ZrCp(NMe2)3 adsorbed on fluorinated monoclinic HfO2(-111), with 18.3 F per nm², coverage 0.76 per nm², intact | r2SCAN+rVV10 (remark: partly dissociated, with a bond stretched by over 18%; the surface is metastable, as it has a lower form; a bond of the surface opens) | net charge of the adsorbed species by Bader partitioning: 0.35 e | vacuum-level change caused by the adsorbate: -2.04 eV
cyclo[C(CH3)(SiCl2)CHCHCHCH] adsorbed on Si-terminated ZrSi2(021) (axes c < a < b) | rev-vdW-DF2 | net charge of the adsorbed species by Bader analysis: -1.23 e | work function change upon adsorption at one adsorbate per 0.92 nm²: -0.66 eV | highest adsorbate normal-mode frequency (harmonic approximation): 3127 cm^-1
CCCCC on Mo(321) | rev-vdW-DF2 | net charge of the adsorbed species by Bader analysis: -3.15 e | work function change upon adsorption at one adsorbate per 1.11 nm²: 0.22 eV | highest adsorbate normal-mode frequency (harmonic approximation): 1103 cm^-1
Ta(NtBu)(NMe2)3 adsorbed on hydroxylated α-Al2O3(0001), with 15.3 bridging OH per nm², coverage 0.73 per nm², intact | r2SCAN+rVV10 | net charge of the adsorbed species by Bader partitioning: 0.04 e | vacuum-level change caused by the adsorbate: 0.20 eV